We ran hybrid DFT (HSE06) on Ti2MoTe6 (space group C2/m) and found that its theoretical E$_g$ is 0.0 eV.

We ran r²SCAN+rVV10 on Y5RhTe4 (space group I4/mmm) and found that its distance between the nearest yttrium and rhodium atoms is 2.54 Å and its distance between the nearest yttrium and tellurium atoms is 3.07 Å.

When Ga$_4$InSr$_5$ (space group P4/mmm) is calculated with DFT (r2SCAN), the Fermi-level DOS projected onto Sr 4d orbitals (per eV per Sr atom) is 0.17, the Fermi-level DOS projected onto In 5s orbitals (per eV per In atom) is 0.039, the Fermi-level DOS projected onto In 5p orbitals (per eV per In atom) is 0.24, the Fermi-level DOS projected onto Ga 4s orbitals (per eV per Ga atom) is 0.015 and the Fermi-level DOS projected onto Ga 4p orbitals (per eV per Ga atom) is 0.24.

We ran DFT (r2SCAN) on LaNi$_2$SbSn (space group P4/nmm) and found that its heat of formation is -0.7 eV per atom.

We ran DFT (r2SCAN) on Ru$_3$VY$_2$ (space group P6$_3$/mmc) and found that its C$_{11}$ is 223 GPa, its C$_{12}$ is 119 GPa, its C$_{13}$ is 115 GPa, its C$_{33}$ is 251 GPa and its C$_{44}$ is 15.1 GPa.

When FeGe$_2$IrLa (space group I$\bar{4}$m2) is calculated with DFT (r2SCAN), the mean La Bader volume is 21.1 Å^3, the mean Fe Bader volume is 13.0 Å^3, the mean Ir Bader volume is 22.4 Å^3 and the mean Ge Bader volume is 18.3 Å^3.

When B$_3$C$_4$Tm$_4$ (space group P$\bar{1}$) is calculated with DFT (r2SCAN), the mean Tm Bader volume is 13.5 Å^3, the mean B Bader volume is 7.7 Å^3 and the mean C Bader volume is 16.3 Å^3.

We ran r²SCAN+rVV10 on the 121Sb Mössbauer spectrum of GdSbSe (space group P4/nmm) and found that its δ$_{IS}$ (Sb, rel. to InSb) is -1.02 mm/s, its antimony nuclear quadrupole coupling e²Qq is 17.67 mm/s, its antimony electric field gradient (V$_{zz}$) is -40.3 ×10²¹ V/m² and its electric field gradient asymmetry η at the antimony nucleus is 0.00.

We ran DFT (r2SCAN) on Ca2NbPt3Ge4 (space group P-4m2) and found that its intensity reflection coefficient at 450 nm is 50 %, its intensity reflection coefficient at 550 nm is 56 %, its intensity reflection coefficient at 633 nm is 53 % and its intensity reflection coefficient at 650 nm is 54 %.

When LaIrPtGe2 (space group P4/nmm) is calculated with DFT (r2SCAN), the interband contribution to ε$_2$ at 3 eV is 11 and the interband contribution to ε$_2$ at 5 eV is 9.7.

When La6RhBr10 (space group P-1) is calculated with r²SCAN+rVV10, the 4p-projected electron count per Br site in the occupied bands is 5.3 and the occupied Br 4p band center relative to the valence band maximum is -5.19 eV.

When La3NiBi (space group Pnma) is calculated with r²SCAN+rVV10, the magnitude of C$_Q$(Bi) is 91.6 MHz and the highest Bi NQR frequency is 14.5 MHz.

When Li$_2$O$_4$Rb$_2$Si (space group P$\bar{1}$) is calculated with DFT (r2SCAN), the C$_{45}$ is -2.7 GPa, the C$_{46}$ is -0.6 GPa and the C$_{56}$ is -8.5 GPa.

We ran DFT (r2SCAN) on BaIrP (space group P213) and found that its interband contribution to ε$_2$ at 0.5 eV is 21, its interband contribution to ε$_2$ at 0.75 eV is 18, its interband contribution to ε$_2$ at 1 eV is 19, its interband contribution to ε$_2$ at 1.25 eV is 21, its interband contribution to ε$_2$ at 1.5 eV is 15 and its interband contribution to ε$_2$ at 2 eV is 10.

When Cs$_2$FH$_5$Si (space group I4mm) is calculated with DFT (r2SCAN), the 5p-projected electron count per Cs site in the occupied bands is 6.0, the occupied Cs 5p band center relative to the valence band maximum is -7.65 eV, the 3p-projected electron count per Si site in the occupied bands is 2.4, the occupied Si 3p band center relative to the valence band maximum is -3.58 eV, the 1s-projected electron count per H site in the occupied bands is 1.3 and the occupied H 1s band center relative to the valence band maximum is -2.28 eV.

We ran DFT (r2SCAN) on CrO$_4$Sr (space group Cmcm) and found that its n-type DOS effective mass is 1.6 m₀, its effective density of states at the conduction band edge at 300 K is 5.2e+19 cm⁻³, its CB1–CB2 separation is 0.19 eV, its hole effective mass is 4.2 m₀, its valence-band density-of-states effective mass is 5.4 m₀ and its effective density of states in the valence band at 300 K is 3.1e+20 cm⁻³.

When BaTiS3 (space group P21/m) is calculated with r²SCAN+rVV10, the distance between the nearest titanium and sulfur atoms is 2.21 Å and the distance between the nearest barium and sulfur atoms is 3.20 Å.

We ran hybrid DFT (HSE06) on CsK2TlBr6 (space group R3) and found that its theoretical E$_g$ is 2.9 eV.

We ran DFT (r2SCAN) on Hf6CrGa2 (space group P-62m) and found that its distance between the nearest hafnium and chromium atoms is 2.65 Å and its distance between the nearest hafnium and gallium atoms is 2.89 Å.

When CuKRb$_4$Sb$_2$ (space group R$\bar{3}$m) is calculated with r²SCAN+rVV10, the theoretical E$_g$ is 1.1 eV.

When Ag$_2$InS$_4$Y (space group Imma) is calculated with DFT (r2SCAN), the average electron effective mass is 0.30 m₀.

We ran r²SCAN+rVV10 on TaTe$_4$W (space group Cm) and found that its 5p-projected electron count per Te site in the occupied bands is 4.1 and its normalized first moment of the occupied Te 5p projected density of states about E$_F$ is -3.10 eV.

We ran DFT (r2SCAN) on AuSb$_2$Zn (space group Cm) and found that its σ$_{abs}$/V for a small spherical nanoparticle in water at λ = 400–700 nm is 9.8 μm²/μm³ and its σ$_{abs}$/V for a small spherical nanoparticle in water at λ = 700–1350 nm is 4.3 μm²/μm³.

When Ti2RuZn (space group P4/mmm) is calculated with DFT (r2SCAN), the titanium electric field gradient (V$_{zz}$) is -3.16 ×10²¹ V/m², the electric field gradient asymmetry η at the titanium nucleus is 0.98, the magnitude of C$_Q$(Ti) is 18.9 MHz, the highest Ti NQR frequency is 3.62 MHz, the ruthenium electric field gradient (V$_{zz}$) is 0.01 ×10²¹ V/m² and the zinc electric field gradient (V$_{zz}$) is 0.20 ×10²¹ V/m².